crystal  system  theory  remark  result
bare Ru(0001) surface  reaction Ru(tmm)(CO)3 → Ru(tmm)(CO)2* + CO* (Ru(tmm)(CO)3 = tricarbonyl(trimethylenemethane)ruthenium) at a full inhibitor layer of butyl(dimethylamino)dimethylsilane (bound by SiMe2(nBu)(NMe2) → SiC8H20N* + ½ H2; 1.9 per nm²), cell footprint 1.57 nm²  r2SCAN+rVV10  the inhibitors move aside, over an unknown barrier  Bader atomic charge of the C atom taking part in the reaction, at the transition state 0.69 e
bare W(110) surface  reaction Mo(PhEt)2 → C16H19Mo* + H* (by C-H scission; Mo(PhEt)2 = bis(ethylbenzene)molybdenum) at a full inhibitor layer of aniline (bound by aniline → C6H6N* + ½ H2; 2.7 per nm²), less one molecule per cell,, cell footprint 1.48 nm²  r2SCAN+rVV10  -  Bader atomic charge of the C atom taking part in the reaction, at the transition state -0.40 e; Bader atomic charge of the H atom taking part in the reaction, at the transition state -0.10 e